SnSi2O6 (C222, orthorhombic)
functional: r2SCAN
volume: 16.2 Å³ per atom

TiPdNi2Ge4 (Pm, monoclinic)
functional: PBEsol
volume: 14.8 Å³ per atom